Q: What does PBE+D3(BJ) give for a (1 0 0) slab of Ga3As2Sb (I-4m2, No. 119) (10.3 Å thick film) (remark: doubtful: it includes the strain energy of another functional's geometry)?
A: The surface energy is 0.8 J/m².

Q: What does MACE-MPA-0 (machine-learned potential) give for a (1 1 0) slab of L10 PdPt (P4/mmm, No. 123) (13.6 Å thick film)?
A: The surface energy is 1.9 J/m².